Calculated properties

| compound | symmetry | system | experiment | functional | remark | result |
|---|---|---|---|---|---|---|
| KLaZr2Se6 | P4/mmm, tetragonal | 6 GPa | - | hybrid DFT (HSE06) | doubtful: the step to a band edge, which was taken from another method's bands, may not hold here | calculated minimum direct band gap 0.684 eV |
| ScBiSe2Te | - | isolated sheet | - | hybrid DFT (HSE06) | - | calculated energy band gap 1.24 eV |
| GeSi2O6 | C222, orthorhombic | +0.8% isotropic strain within the (001) plane | - | DFT-PBE | - | volume 15.0 Å^3/atom |
| sulphur | Pmma, orthorhombic | - | S (orthorhombic, Fddd): bulk modulus 7.61 GPa | DFT-PBE | - | bulk modulus K 19 GPa |